Relaxed structures from a DFT study of these cases:
- a Ga dangling bond (backed by three N) with Mg in place of the Ga near the interface of SiO2 on the polar faces of GaN
- a Ga dangling bond (backed by three N) near the interface of SiO2 on the polar faces of GaN

They can include metastable forms and reference structures, such as a clean host or a free molecule. Learned potentials proposed many of the starting structures, and made any amorphous part.

A periodic cell (Ga78H5MgN75O73Si33), relaxed in HSE06:
265
Lattice="11.4786 0 0 -0.4415 11.4701 0 0.483 -0.349 25.1699" pbc="T T T"
N 8.479 7.269 0.523
N 2.321 8.908 0.452
N 4.618 11.176 0.622
N 9.403 4.247 0.719
N 3.242 5.794 0.738
N 0.137 6.54 0.743
N 5.431 8.074 0.71
N 6.267 4.942 0.755
N 10.736 9.628 0.843
N 1.916 0.521 0.864
N 10.338 1.25 0.923
N 7.221 1.989 0.908
N 1.034 3.534 0.87
N 7.746 10.41 0.857
N 4.134 2.786 0.976
Ga 4.094 9.412 1.232
Ga 8.032 5.496 1.276
Ga 1.901 7.124 1.281
Ga 10.277 7.8 1.271
Ga 7.22 8.608 1.341
Ga 1.054 10.151 1.335
Ga 6.785 0.176 1.393
Ga 3.747 0.948 1.364
Ga 9.001 2.496 1.448
Ga 11.143 4.801 1.385
Ga 5.019 6.262 1.386
Ga 0.589 1.768 1.509
Ga 5.904 3.25 1.535
Ga 2.787 4.059 1.457
Ga 9.479 10.951 1.505
N 4.118 9.386 3.232
N 3.709 0.963 3.342
N 11.175 4.796 3.342
N 8.086 5.567 3.269
N 5.012 6.325 3.325
N 1.925 7.117 3.26
N 10.278 7.847 3.26
N 7.217 8.604 3.292
N 1.051 10.139 3.297
N 6.782 0.192 3.352
N 0.613 1.753 3.429
N 8.981 2.511 3.398
N 5.9 3.263 3.447
N 2.795 4.052 3.389
N 9.447 10.917 3.428
Ga 0.151 6.598 3.919
Ga 5.441 8.117 3.933
Ga 2.377 8.881 3.944
Ga 1.941 0.452 3.967
Ga 10.318 1.245 4.027
Ga 7.223 1.973 4.016
Ga 4.117 2.754 4.009
Ga 1.028 3.548 4.016
Ga 9.403 4.312 3.977
Ga 6.343 5.07 3.993
Ga 3.242 5.849 3.965
Ga 8.536 7.331 3.951
Ga 10.769 9.611 3.96
Ga 7.664 10.385 3.974
Ga 4.574 11.149 3.963
N 1.932 0.463 5.918
N 9.409 4.32 5.929
N 6.337 5.081 5.941
N 3.259 5.854 5.911
N 0.165 6.606 5.89
N 8.543 7.351 5.917
N 5.458 8.12 5.903
N 2.386 8.892 5.905
N 10.779 9.633 5.916
N 7.668 10.397 5.925
N 4.582 11.163 5.925
N 10.324 1.245 5.97
N 7.218 1.993 5.951
N 4.122 2.775 5.956
N 1.033 3.545 5.951
Ga 3.692 0.974 6.543
Ga 11.182 4.827 6.545
Ga 9.442 10.908 6.537
Ga 6.794 0.207 6.565
Ga 0.628 1.748 6.569
Ga 8.981 2.527 6.553
Ga 5.904 3.293 6.564
Ga 2.8 4.083 6.556
Ga 8.089 5.58 6.601
Ga 5.014 6.346 6.596
Ga 1.933 7.112 6.554
Ga 10.31 7.862 6.555
Ga 7.218 8.623 6.567
Ga 4.148 9.383 6.575
Ga 1.061 10.157 6.558
N 6.812 0.222 8.514
N 3.694 0.992 8.489
N 0.65 1.75 8.536
N 8.975 2.527 8.485
N 5.908 3.305 8.511
N 2.79 4.112 8.487
N 11.183 4.829 8.487
N 1.948 7.124 8.497
N 10.302 7.883 8.519
N 7.225 8.636 8.53
N 4.169 9.391 8.54
N 1.074 10.178 8.522
N 9.455 10.918 8.482
N 8.081 5.576 8.564
N 5.025 6.345 8.564
Ga 4.108 2.818 9.05
Ga 10.309 1.255 9.051
Ga 7.218 2.018 9.15
Ga 1.044 3.58 9.118
Ga 0.19 6.608 9.114
Ga 10.79 9.675 9.129
Ga 4.594 11.213 9.101
Ga 1.975 0.466 9.185
Ga 9.43 4.291 9.152
Ga 8.526 7.358 9.169
Ga 5.491 8.104 9.215
Ga 2.382 8.886 9.174
Ga 7.703 10.419 9.165
Ga 6.316 5.061 9.256
Ga 3.251 5.863 9.256
N 4.064 2.846 10.927
N 10.328 1.27 10.962
N 0.152 6.627 11.027
N 7.194 2.017 11.106
N 1.001 3.571 11.084
N 9.429 4.246 11.077
N 2.435 8.973 11.099
N 10.831 9.659 11.111
N 7.767 10.441 11.104
N 4.592 11.256 11.051
N 3.264 5.851 11.182
N 8.518 7.361 11.163
N 5.506 8.127 11.235
N 1.993 0.503 11.295
N 6.307 5.032 11.275
Ga 10.317 7.864 11.424
Ga 0.587 1.77 11.45
Ga 4.187 9.463 11.466
Ga 6.831 0.223 11.719
Ga 3.822 1.135 11.713
Ga 8.984 2.476 11.736
Ga 5.787 3.191 11.707
Ga 11.168 4.877 11.675
Ga 9.542 10.979 11.704
Ga 2.788 4.081 11.773
Ga 8.123 5.516 11.775
Mg 1.906 7.181 11.94
Ga 7.275 8.699 11.881
Ga 1.105 10.131 11.876
Ga 4.962 6.321 11.959
O 4.894 2.023 13.165
O 10.687 -0.064 13.347
H 2.71 3.834 13.282
O 11.19 5.419 13.42
O 6.048 11.127 13.38
O 8.917 1.886 13.451
O 8.502 5.306 13.507
O 1.29 9.412 13.563
O 7.422 8.913 13.681
O 4.818 6.257 13.799
Si 9.687 0.764 14.33
Si 9.872 5.349 14.34
Si 6.929 10.269 14.423
O 2.99 7.826 14.699
Si 4.918 2.314 14.784
O 6.073 3.467 14.903
Si 2.228 9.259 14.863
O 3.362 10.43 14.892
O 8.192 11.157 14.941
Si 3.884 6.508 15.087
O 3.458 2.795 15.284
O 9.947 4.039 15.265
O 2.763 5.328 15.259
O 9.787 6.65 15.325
O 10.544 1.48 15.507
O 5.279 1.009 15.648
O 5.884 10.032 15.656
O 0.909 3.335 15.761
Si 2.427 3.879 15.908
Si 4.546 10.906 15.916
O 7.422 5.673 15.98
Si 10.832 2.973 16.065
Si 6.792 4.171 16.181
O 1.434 9.303 16.249
Si 8.591 6.757 16.401
O 4.693 6.684 16.518
O 8.204 8.331 16.601
O 7.84 3.123 16.803
O 10.446 9.758 16.858
O 5.593 4.36 17.258
O 4.048 10.687 17.436
O 2.642 4.011 17.478
Si 0.436 9.453 17.49
Si 8.962 9.488 17.46
O 10.311 3.043 17.62
O 8.032 10.794 17.68
Si 5.235 5.834 17.83
O 9.105 6.293 17.865
Si 8.756 3.016 18.14
O 0.473 8.068 18.342
O 0.904 10.685 18.455
O 6.581 6.31 18.652
O 8.431 1.643 18.907
Si 2.719 4.753 18.888
O 4.041 5.699 18.907
Si 7.909 0.123 18.987
O 9.3 9.024 18.98
Si 4.32 11.163 18.963
O 6.321 0.048 19.077
O 8.318 4.224 19.144
O 1.423 5.684 19.143
Si 8.108 5.836 19.057
O 3.954 1.073 19.238
Si 0.955 7.162 19.596
O 2.819 3.537 19.921
Si 1.128 -0.27 19.99
O 3.892 9.954 19.972
O 1.63 1.243 20.275
Si 3.086 1.99 20.26
O 2.243 7.87 20.265
Si 9.374 9.97 20.299
O 8.046 10.88 20.328
O 10.6 11.021 20.325
O 8.569 6.515 20.446
O 11.207 6.97 20.654
Si 2.775 9.249 20.921
O 1.517 10.259 21
Si 9.746 7.258 21.278
O 9.51 8.853 21.438
O 3.938 2.135 21.623
O 5.359 0.054 22.352
O 3.212 8.895 22.448
Si 4.839 1.499 22.786
O 9.63 6.731 22.827
O 5.735 9.004 23.434
O 6.049 2.289 23.525
O 4.934 4.524 23.523
O 9.814 2.277 23.641
O 11.081 4.638 23.565
O 2.348 5.106 23.584
O 1.105 7.707 23.567
O 8.376 4.436 23.658
O 6.988 6.614 23.683
O 7.813 -0.203 23.829
O 1.149 1.23 23.757
O 4.296 6.96 23.833
Si 2.299 8.737 23.796
O 8.352 8.685 23.827
Ga 5.628 10.745 23.797
O 9.936 10.699 23.843
O 1.71 10.258 23.873
O 3.724 1.098 23.961
Ga 6.615 4.039 23.964
Ga 0.779 5.945 23.952
Si 8.54 7.1 23.955
Ga 10.884 0.939 24.118
Si 9.812 3.815 24.065
Si 3.797 5.435 24.113
Si 5.753 7.608 24.113
Si 2.348 0.332 24.276
Si 8.473 10.214 24.258
H 1.527 3.137 25.018
H 11.164 9.395 24.998
H 7.683 1.605 25.054
H 4.682 2.454 25.131
